DFT results

- beta-Si3N4, substitutional Sb on the N site, charge +1, spin 1/2, on the N site with 3 Si at a mean 1.74 Å, about Cs symmetry, nucleus: N with 3 Si at 1.72 to 1.76 Å, 2.87 Å from the atom with the most spin, mean of 2 alike: r²SCAN on HSE06 geometries (remark: this charge is never the stable one) quadrupole coupling eQVzz/h of ¹⁴N -2.42 MHz, net spin on the atom (in its Voronoi cell) 0.055 electrons